Simulation summary

Formula  Space group  Functional  Result
Co₄AsP₃  Pm, no. 6  DFT (r2SCAN)  mean Bader basin volume (Co) 9.7 Å³; mean Bader basin volume (As) 14.7 Å³; mean Bader basin volume (P) 13.6 Å³
Fr₄KCl₅  Immm, no. 71  r2SCAN+rVV10  mean Bader basin volume (Fr) 44.4 Å³; mean Bader basin volume (K) 23.6 Å³; mean Bader basin volume (Cl) 39.7 Å³
MgInRhO₄  P4₁22, no. 91  DFT (r2SCAN)  mean Bader basin volume (Mg) 4.5 Å³; mean Bader basin volume (In) 14.6 Å³; mean Bader basin volume (Rh) 11.9 Å³; mean Bader basin volume (O) 12.6 Å³
Tl2NpF6  P42/mnm  r2SCAN+U  mean Bader basin volume (Tl) 32.8 Å³; mean Bader basin volume (Np) 17.1 Å³; mean Bader basin volume (F) 18.5 Å³
Cs₂FeI₄  P2₁/m, no. 11  r2SCAN+U+rVV10  mean Bader basin volume (Cs) 41.1 Å³; mean Bader basin volume (Fe) 15.7 Å³; mean Bader basin volume (I) 55.2 Å³
La₃Y₂Ir₂  C2/m, no. 12  DFT (r2SCAN)  mean Bader basin volume (La) 28.3 Å³; mean Bader basin volume (Y) 23.3 Å³; mean Bader basin volume (Ir) 36.7 Å³
La2Pt8Ge  Amm2  DFT (r2SCAN)  mean Bader basin volume (La) 20.1 Å³; mean Bader basin volume (Pt) 19.5 Å³; mean Bader basin volume (Ge) 13.5 Å³
Mg3Ta2O8  Cmce  DFT (r2SCAN)  mean Bader basin volume (Mg) 4.6 Å³; mean Bader basin volume (Ta) 11.3 Å³; mean Bader basin volume (O) 14.9 Å³
Sc₂ZrGa₂  P4/mbm, no. 127  DFT (r2SCAN)  mean Bader basin volume (Sc) 12.4 Å³; mean Bader basin volume (Zr) 23.4 Å³; mean Bader basin volume (Ga) 26.5 Å³
ZnSb₂H₄F₁₆  P1̄, no. 2  r2SCAN+rVV10  mean Bader basin volume (Zn) 8.5 Å³; mean Bader basin volume (Sb) 8.2 Å³; mean Bader basin volume (H) 0.9 Å³; mean Bader basin volume (F) 14.6 Å³
RaY₂F₈  C2/m, no. 12  DFT (r2SCAN)  mean Bader basin volume (Ra) 25.8 Å³; mean Bader basin volume (Y) 11.7 Å³; mean Bader basin volume (F) 13.7 Å³
Ti₄Pd₄Zn  I4/mmm, no. 139  DFT (r2SCAN)  mean Bader basin volume (Ti) 11.8 Å³; mean Bader basin volume (Pd) 19.1 Å³; mean Bader basin volume (Zn) 13.2 Å³
V₁₂Pt₃Al  Pmmm, no. 47  DFT (r2SCAN)  mean Bader basin volume (V) 11.4 Å³; mean Bader basin volume (Pt) 22.4 Å³; mean Bader basin volume (Al) 14.0 Å³
Li4MgCo3O8  C2/m  r2SCAN+U  mean Bader basin volume (Li) 2.8 Å³; mean Bader basin volume (Mg) 4.1 Å³; mean Bader basin volume (Co) 7.0 Å³; mean Bader basin volume (O) 11.8 Å³
Pb2VCl6  R-3  r2SCAN+U+rVV10  mean Bader basin volume (Pb) 25.6 Å³; mean Bader basin volume (V) 10.9 Å³; mean Bader basin volume (Cl) 29.1 Å³
In₂TiBr₂Cl₄  C2/m, no. 12  r2SCAN+U+rVV10  mean Bader basin volume (In) 28.5 Å³; mean Bader basin volume (Ti) 8.4 Å³; mean Bader basin volume (Br) 32.3 Å³; mean Bader basin volume (Cl) 27.9 Å³